Calculated properties

| formula | method | remark | defect segregation energy, E$_{seg}$, from the RhAl bulk to the boundary (negative for attraction) [eV] |
|---|---|---|---|
| substitutional Ru–V_Al pair diffusion along the Σ3 (112)[1$\bar{1}$0] symmetric tilt grain boundary in CsCl-type RhAl | RPBE | not checked against measurements; the defect's lowest form includes an antisite, and might come apart; not relaxed in its magnetic state | -1.00 |